Computed values

With r2SCAN-D4/SMD//B3LYP-D4, we obtain for hydrolytic cleavage of the silicon–oxygen bond of the SiO₂ model compound SiF₃-OSi(OH)₂F by H2O in an aqueous medium (3 additional explicit water molecules, pure water, associative mechanism) (remark: this method missed its lab check) a fourth transition-state free energy with respect to infinitely separated reactants (silicon–oxygen bond cleavage, 25 °C) of 15.4 kJ mol⁻¹ and a Gibbs energy ΔG of the post-reactive complex relative to the reactants at infinite separation (25 °C) of 1.8 kJ mol⁻¹. Calculations on the aqueous cleavage of the Si-F bond of SiF3-F by HO2⁻ (keeping its O-O bond) (1 M etchant, 3 more waters treated explicitly, associative channel) with r2SCAN-D4/SMD//B3LYP-D4 (remark: this method missed its lab check) yield a Gibbs energy of the fourth transition state relative to the separated reactants (Si-F breaks and 3 H transfers, 25 °C) of -36.9 kJ/mol and a Gibbs energy ΔG of the post-reactive complex relative to the reactants at infinite separation (25 °C) of -60.2 kJ mol⁻¹. Calculations on the Si-N hydrolysis reaction, assisted by H₂PO₄⁻, in aqueous etching of silicon nitride (modeled as a SiF₃-NHSiH₃ cluster) (1 M etchant, 3 more waters treated explicitly, associative channel) with LC-ωPBE-D3(BJ)/SMD//B3LYP-D4 (remark: this method missed its lab check; in ωB97M-V/SMD it lies below a neighboring minimum, so is no barrier from that side) yield a G(TS4) − G(separated reactants) for H transfer at 25 °C of -44.6 kJ mol⁻¹ and a Gibbs energy of the seventh transition state relative to the separated reactants (H transfer, 25 °C) of -39.9 kJ/mol. Calculations on the aqueous cleavage of the Zn-O bond of Zn(OH)(H2O)2-OGa(OH)2(H2O) (a cluster model of an oxide of In, Ga, Zn or Sn, such as IGZO or ITO) by oxalic acid (1 M etchant, 3 more waters treated explicitly, bond from the metal to the incoming group forms first) with ωB97M-V/C-PCM//B3LYP-D4 (remark: this method missed its lab check; includes the metal's uptake of water; the metal may hold too few waters; forms with a further bridge, which can be much lower, were left out) yield a fourth transition-state free energy with respect to infinitely separated reactants (zinc–oxygen bond cleavage, 25 °C) of -42.4 kJ mol⁻¹ and a Gibbs energy ΔG of the post-reactive complex relative to the reactants at infinite separation (25 °C) of -65.3 kJ mol⁻¹. With PBE0-D3(BJ)/SMD//B3LYP-D4, we obtain for the reaction of the F⁻ anion with Si(OSiH₃)F₂–OSiH₃ (model compound for SiO₂) that cleaves the Si–O linkage in water (1 M etchant, 3 more waters treated explicitly, associative channel) (remark: this method missed its lab check) a fourth transition-state free energy with respect to infinitely separated reactants (silicon–oxygen bond cleavage, 25 °C) of 43.0 kJ mol⁻¹ and a Gibbs energy ΔG of the post-reactive complex relative to the reactants at infinite separation (25 °C) of 7.2 kJ mol⁻¹. Calculations on Si nitride Si-N bond cleavage by F⁻ (Si(NH₂)(OH)₂-NHSiH₃ cluster, water as solvent) (1 M etchant, 3 more waters treated explicitly, associative channel) with ωB97M-V/C-PCM//B3LYP-D4 (remark: this method missed its lab check; in ωB97M-V/SMD it lies below a neighboring minimum, so is no barrier from that side) yield a fourth transition-state free energy with respect to infinitely separated reactants (silicon–nitrogen bond cleavage, 25 °C) of 42.3 kJ mol⁻¹. With LC-ωPBE-D3(BJ)/SMD//B3LYP-D4, we obtain for the cleavage of the Ge–Ge bond in the Ge cluster model GeF₃-GeH₃ by aqueous HF₂⁻ (1 M etchant, 3 more waters treated explicitly, associative channel) (remark: this method missed its lab check) a ΔG(TS4) vs. separated reactants (2 H transfers, 25 °C) of 137.9 kJ mol⁻¹ and a Gibbs energy ΔG of the post-reactive complex relative to the reactants at infinite separation (25 °C) of -3.8 kJ mol⁻¹. Calculations on the aqueous cleavage of the Si-O bond of Si(OH)3-OAs(OH)2 (a cluster model of arsenic-doped oxide) by HF with H3O⁺ (3 further explicit waters, etchant at 1 mol/L, its parts already together, associative path) with LC-ωPBE-D3(BJ)/SMD//B3LYP-D4 (remark: this method missed its lab check) yield a fourth transition-state free energy with respect to infinitely separated reactants (silicon–oxygen bond cleavage, 25 °C) of 26.8 kJ mol⁻¹ and a Gibbs energy ΔG of the post-reactive complex relative to the reactants at infinite separation (25 °C) of -2.1 kJ mol⁻¹. Calculations on the aqueous cleavage of the Ge-O bond of Ge(OH)F2-OGe(OH)3 (a cluster model of GeO2) by H3PO4 (3 further explicit waters, etchant at 1 mol/L, associative path) with ωB97M-V/SMD//B3LYP-D4 (remark: this method missed its lab check; in ωB97M-V/SMD it lies below a neighboring minimum, so is no barrier from that side) yield a ΔG(TS4) vs. separated reactants (2 H transfers, 25 °C) of -2.9 kJ mol⁻¹. With DLPNO-CCSD(T)/CBS//B3LYP-D4 plus ωB97M-V/SMD solvation, we obtain for Si–N bond cleavage by HF together with H₃O⁺ in the silicon nitride cluster model Si(NH₂)₂(OH)-NHSiH₃ in aqueous solution (associative mechanism, 3 additional explicit waters, preformed etchant complex at 1 mol/L) (remark: this method missed its lab check) a ΔG(TS4) vs. separated reactants (3 H transfers, 25 °C) of -75.0 kJ mol⁻¹, a free energy ΔG of the fourth reaction intermediate referenced to infinitely separated reactants (adduct, 25 °C) of -139.5 kJ mol⁻¹, a ΔG of TS5 (Si–N cleavage) vs. separated reactants at 25 °C of -115.8 kJ mol⁻¹ and a Gibbs energy ΔG of the post-reactive complex relative to the reactants at infinite separation (25 °C) of -154.0 kJ mol⁻¹. With ωB97M-V/SMD//B3LYP-D4, we obtain for the F⁻ pathway for Si–N cleavage of the SiO_xN_y model cluster Si(OSiH₃)₂(OH)-NHSiH₃ in water (1 M etchant, 3 more waters treated explicitly, associative channel) (remark: this method missed its lab check; in ωB97M-V/SMD it lies below a neighboring minimum, so is no barrier from that side) a fourth transition-state free energy with respect to infinitely separated reactants (silicon–nitrogen bond cleavage, 25 °C) of 37.4 kJ mol⁻¹. Calculations on the aqueous cleavage of the Ge-Ge bond of GeHF2-GeH3 (a cluster model of germanium) by F⁻ (3 further explicit waters, etchant at 1 mol/L, associative path) with LC-ωPBE-D3(BJ)/SMD//B3LYP-D4 (remark: this method missed its lab check) yield a G(TS4) − G(separated reactants) for H transfer at 25 °C of 129.3 kJ mol⁻¹ and a Gibbs energy ΔG of the post-reactive complex relative to the reactants at infinite separation (25 °C) of -1.1 kJ mol⁻¹. Calculations on the aqueous cleavage of the Si-N bond of Si(NH2)3-NHSiH3 (a cluster model of silicon nitride) by water (helped by acetic acid) (3 further explicit waters, etchant at 1 mol/L, associative path) with ωB97M-V/SMD//B3LYP-D4 (remark: this method missed its lab check) yield a fourth transition-state free energy with respect to infinitely separated reactants (silicon–nitrogen bond cleavage, 25 °C) of -4.0 kJ mol⁻¹ and a Gibbs energy ΔG of the post-reactive complex relative to the reactants at infinite separation (25 °C) of -102.4 kJ mol⁻¹. With ωB97M-V/SMD//B3LYP-D4, we obtain for the aqueous oxidation of the Ge-Si bond of Ge(OH)3-SiH3 (a cluster model of SiGe) by H2O2 (3 further explicit waters, etchant at 1 mol/L, multistep oxidation) (remark: this method missed its lab check; in ωB97M-V/SMD it lies below a neighboring minimum, so is no barrier from that side) a Gibbs energy ΔG of the fourth TS (silicon–oxygen bond cleavage and hydrogen transfer) relative to the separate reactants at 25 °C of 14.4 kJ mol⁻¹. Calculations on the water-induced splitting of the Si–N linkage of Si(NH₂)₂F-NHSiH₃ (a molecular model of silicon nitride) in aqueous media (3 additional explicit water molecules, pure water, associative mechanism) with DLPNO-CCSD(T)/CBS//B3LYP-D4 plus ωB97M-V/SMD solvation (remark: this method missed its lab check; in ωB97M-V/SMD it lies below a neighboring minimum, so is no barrier from that side) yield a G(TS4) − G(separated reactants) for H transfer at 25 °C of 29.0 kJ mol⁻¹. With r2SCAN-D4/SMD//B3LYP-D4, we obtain for the aqueous-phase oxidation of the germanium–silicon bond in Ge(SiH₃)(OH)₂-SiH₃ (a model cluster for SiGe) using H₂O₂ as the oxidant along with HF (multi-step oxidation pathway, 3 extra explicit waters, 1 mol L⁻¹ pre-associated etchant) (remark: this method missed its lab check; no saddle was found, so a constrained structure stands in for it) a ΔG(TS4) vs. separated reactants (Si-O formation, 25 °C) of 30.8 kJ mol⁻¹. Calculations on the aqueous cleavage of the Si-O bond of SiF3-OSi(CH3)3 (a cluster model of a silylated oxide or low-k film) by H3PO4 (1 M etchant, 3 more waters treated explicitly, associative channel) with r2SCAN-D4/SMD//B3LYP-D4 (remark: this method missed its lab check) yield a fourth transition-state free energy with respect to infinitely separated reactants (silicon–oxygen bond cleavage, 25 °C) of 49.7 kJ mol⁻¹ and a Gibbs energy ΔG of the post-reactive complex relative to the reactants at infinite separation (25 °C) of 30.6 kJ mol⁻¹. With r2SCAN-D4/SMD//B3LYP-D4, we obtain for HF₂⁻-induced Si–Si cleavage of Si(OH)F₂-SiH₃ in water (cluster model for Si) (1 M etchant, 3 more waters treated explicitly, associative channel) (remark: this method missed its lab check; in ωB97M-V/SMD it lies below a neighboring minimum, so is no barrier from that side) a G(TS4) − G(separated reactants) for H transfer at 25 °C of 13.8 kJ mol⁻¹ and a relative Gibbs free energy of TS5 (2 H transfers, 25 °C, separated reactants = 0) of 10.4 kJ mol⁻¹. Calculations on the aqueous cleavage of the Si-N bond of SiF3-NHSi(OH)3 (a cluster model of silicon nitride) by HF2⁻ (3 further explicit waters, etchant at 1 mol/L, associative path) with LC-ωPBE-D3(BJ)/SMD//B3LYP-D4 (remark: this method missed its lab check) yield a Gibbs energy ΔG of the fourth TS (silicon–nitrogen bond cleavage and hydrogen transfer) relative to the separate reactants at 25 °C of -30.7 kJ mol⁻¹ and a Gibbs energy ΔG of the post-reactive complex relative to the reactants at infinite separation (25 °C) of -82.9 kJ mol⁻¹. Calculations on HF₂⁻-mediated Si–O bond scission in the SiO₂ model cluster SiF₃-OSi(OH)₃ in water (1 M etchant, 3 more waters treated explicitly, associative channel) with r2SCAN-D4/SMD//B3LYP-D4 (remark: this method missed its lab check) yield a fourth transition-state free energy with respect to infinitely separated reactants (silicon–oxygen bond cleavage, 25 °C) of -29.9 kJ mol⁻¹ and a Gibbs energy ΔG of the post-reactive complex relative to the reactants at infinite separation (25 °C) of -57.4 kJ mol⁻¹. With ωB97M-V/SMD//B3LYP-D4, we obtain for Si nitride Si-N bond cleavage by F⁻ (Si(OH)₃-NH₂ cluster, water as solvent) (1 further explicit water, etchant at 1 mol/L, associative path) (remark: this method missed its lab check; with so few waters the separated reactants lie too high, so the etchant seems too reactive) a fourth transition-state free energy with respect to infinitely separated reactants (silicon–nitrogen bond cleavage, 25 °C) of -0.7 kJ mol⁻¹ and a Gibbs energy ΔG of the post-reactive complex relative to the reactants at infinite separation (25 °C) of -42.5 kJ mol⁻¹. With ωB97M-V/SMD//B3LYP-D4, we obtain for the aqueous cleavage of the Si-Si bond of SiH2-SiH2 in the ring SiH2(SiH2)3 (a cluster model of amorphous silicon) by F⁻ (3 further explicit waters, etchant at 1 mol/L, associative path) (remark: this method missed its lab check) a G(TS4) − G(separated reactants) for H transfer at 25 °C of 48.7 kJ mol⁻¹ and a Gibbs energy ΔG of the post-reactive complex relative to the reactants at infinite separation (25 °C) of -78.4 kJ mol⁻¹. With PBE0-D3(BJ)/SMD//B3LYP-D4, we obtain for the H₃PO₄-induced splitting of the Si–N bond in a water-solvated silicon nitride cluster (Si(NH₂)₂F-NHSiH₃) (1 M etchant, 4 more waters treated explicitly, associative channel) (remark: this method missed its lab check; in ωB97M-V/SMD it lies below a neighboring minimum, so is no barrier from that side) a G(TS4) − G(separated reactants) for H transfer at 25 °C of -62.9 kJ mol⁻¹. With ωB97M-V/SMD//B3LYP-D4, we obtain for the aqueous cleavage of the Sb-O bond of Sb(OH)2-OSb(OH)2 (a cluster model of the native oxide of a III-V compound of Sb) by acid hydrolysis with H3O⁺ (1 M etchant, 3 more waters treated explicitly, associative channel) (remark: this method missed its lab check; no saddle was found, so a constrained structure stands in for it; in ωB97M-V/SMD it lies below a neighboring minimum, so is no barrier from that side; probably too high, as the hydronium must stay beside the bond) a fourth transition-state free energy with respect to infinitely separated reactants (antimony–oxygen bond cleavage, 25 °C) of 24.5 kJ mol⁻¹. Calculations on the aqueous cleavage of the Si-O bond of SiF2-O in the ring SiF2O(SiH2O)4 (a cluster model of SiO2) by HF2⁻ (1 M etchant, 3 more waters treated explicitly, associative channel) with ωB97M-V/C-PCM//B3LYP-D4 (remark: this method missed its lab check) yield a fourth transition-state free energy with respect to infinitely separated reactants (silicon–oxygen bond cleavage, 25 °C) of 1.6 kJ mol⁻¹ and a Gibbs energy ΔG of the post-reactive complex relative to the reactants at infinite separation (25 °C) of -9.8 kJ mol⁻¹. Calculations on the cleavage of the Si–Sn bond by HF in water for the SiF₃-SnH₃ cluster model of SiGeSn (1 M etchant, 3 more waters treated explicitly, associative channel) with r2SCAN-D4/SMD//B3LYP-D4 (remark: this method missed its lab check; in ωB97M-V/SMD it lies below a neighboring minimum, so is no barrier from that side) yield a G(TS4) − G(separated reactants) for H transfer at 25 °C of 16.6 kJ mol⁻¹. Calculations on ethylenediamine-promoted Si–O bond hydrolysis of the SiO₂ cluster model Si(OSiH₃)F₂-OSiH₃ in water (1 M etchant, 3 more waters treated explicitly, associative channel) with LC-ωPBE-D3(BJ)/SMD//B3LYP-D4 (remark: this method missed its lab check) yield a fourth transition-state free energy with respect to infinitely separated reactants (silicon–oxygen bond cleavage, 25 °C) of 16.1 kJ mol⁻¹ and a Gibbs energy ΔG of the post-reactive complex relative to the reactants at infinite separation (25 °C) of -17.6 kJ mol⁻¹. Calculations on the aqueous cleavage of the Sn-O bond of Sn(OH)3-OSn(OH)3 (a cluster model of SnO2) by oxalic acid (1 M etchant, 3 more waters treated explicitly, bond from the metal to the incoming group forms first) with r2SCAN-D4/SMD//B3LYP-D4 (remark: this method missed its lab check; no saddle was found, so a constrained structure stands in for it; includes the metal's uptake of water; the metal may hold too few waters; forms with a further bridge, which can be much lower, were left out) yield a fourth transition-state free energy with respect to infinitely separated reactants (tin–oxygen bond cleavage, 25 °C) of -108.3 kJ mol⁻¹. Calculations on the reaction of the F⁻ anion with SiF₃–GeH₃ (model compound for SiGe) that cleaves the Si–Ge linkage in water (1 M etchant, 3 more waters treated explicitly, associative channel) with PBE0-D3(BJ)/SMD//B3LYP-D4 (remark: this method missed its lab check) yield a ΔG(TS4) vs. separated reactants (2 H transfers, 25 °C) of 7.2 kJ mol⁻¹ and a Gibbs energy ΔG of the post-reactive complex relative to the reactants at infinite separation (25 °C) of -99.3 kJ mol⁻¹. Calculations on hydrolytic Si–N scission by the acid H₃O⁺(aq) in a Si(NH₂)F₂-NH₂ cluster representing silicon nitride (1 M etchant, 3 more waters treated explicitly, associative channel) with ωB97M-V/SMD//B3LYP-D4 (remark: this method missed its lab check) yield a ΔG(TS4) vs. separated reactants (Si-O formation, 25 °C) of -49.6 kJ mol⁻¹, a Gibbs free energy of the fifth intermediate (adduct) relative to the separated reactants at 25 °C of -76.5 kJ mol⁻¹, a Gibbs energy of the fifth transition state relative to the separated reactants (Si-N breaks and H transfer, 25 °C) of -18.0 kJ/mol and a Gibbs energy ΔG of the post-reactive complex relative to the reactants at infinite separation (25 °C) of -112.4 kJ mol⁻¹. With PBE0-D3(BJ)/SMD//B3LYP-D4, we obtain for the aqueous cleavage of the Sn-O bond of Sn(OH)3-OSn(OH)3 (a cluster model of SnO2) by NH2OH (by its O) (3 further explicit waters, etchant at 1 mol/L, a path on which the metal first binds the new group) (remark: this method missed its lab check; no saddle was found, so a constrained structure stands in for it; includes the metal's uptake of water; the metal may hold too few waters; forms with a further bridge, which can be much lower, were left out) a fourth transition-state free energy with respect to infinitely separated reactants (tin–oxygen bond cleavage, 25 °C) of -39.8 kJ mol⁻¹. Calculations on aqueous Zr-O scission with the HF/H₃O⁺ pair as the etchant (Zr(OH)₂F-OZr(OH)₃ cluster for ZrO₂) (reactants plus 3 explicit H2O, preformed etchant complex conc. 1 M, incoming group attaches to the metal first) with ωB97M-V/C-PCM//B3LYP-D4 (remark: this method missed its lab check; includes the metal's uptake of water; the metal may hold too few waters; forms with a further bridge, which can be much lower, were left out) yield a fourth transition-state free energy with respect to infinitely separated reactants (zirconium–oxygen bond cleavage, 25 °C) of -151.5 kJ mol⁻¹ and a Gibbs energy ΔG of the post-reactive complex relative to the reactants at infinite separation (25 °C) of -185.3 kJ mol⁻¹.